Simulation summary

Q: What does r2SCAN + spin-orbit coupling give for RhYSi in Pnma (relaxed using the r2SCAN functional, b the shortest axis and c the longest)?
A: The ballistic conductance per area (across the (001) plane) is 0.263 ×10¹⁵ S/m², the ballistic conductance per area (across the (100) plane) is 0.279 ×10¹⁵ S/m², the ballistic conductance per area (across the (010) plane) is 0.404 ×10¹⁵ S/m², the ballistic conductance per area (across the (110) plane) is 0.382 ×10¹⁵ S/m², the ballistic conductance per area (across the (101) plane) is 0.289 ×10¹⁵ S/m² and the ballistic conductance per area (across the (011) plane) is 0.397 ×10¹⁵ S/m².

Q: What does LAK give for Zr2CuGe4 in Cmcm (r2SCAN structure, axes c < a < b)?
A: The ballistic conductance per area (across the (001) plane) is 0.365 ×10¹⁵ S/m², the ballistic conductance per area (across the (100) plane) is 0.395 ×10¹⁵ S/m², the ballistic conductance per area (across the (010) plane) is 0.179 ×10¹⁵ S/m², the ballistic conductance per area (across the (110) plane) is 0.394 ×10¹⁵ S/m², the ballistic conductance per area (across the (101) plane) is 0.345 ×10¹⁵ S/m² and the ballistic conductance per area (across the (011) plane) is 0.365 ×10¹⁵ S/m².